First-principles data

r2SCAN meta-GGA run on interstitial C at the asymmetric 35.4° grain boundary (1 -4 1)/(-11 -4 5) (Σ27) in bcc Mo, site ranked 43 of 67 from the most stable by a learned potential, 0.79 solute atoms per nm² (remark: not checked against measurements) finished: energy of segregation from the most favorable bulk Mo site (negative for exothermic segregation) = -0.56 eV